* La_Ta in an amorphous-Ta$_{2}$O$_{5}$ stack between TiN(001) electrodes carrying 5.2×10¹⁴ additional O per cm², 2.9 Å from the outermost electrode layer at interface 1, site with 1 N + 6 O nearest neighbours, areal density 8.6×10¹³ cm⁻²: r2SCAN (remark: one site in one model) number of Bader electrons that the electrode gains from the defect -0.52, length of the La atom's shortest bond, to O 2.310 Å, Bader charge of the La atom 2.20 e